crystal & functional & remark & thermochemical threshold energy at 0 K [eV] \\
\hline
reaction SiH$_3$SiH(g) + e⁻ → SiH⁻(g) + SiH$_3$(g) & r2SCAN-D4//ωB97X-D3(BJ) & not checked against measurements & 1.02 \\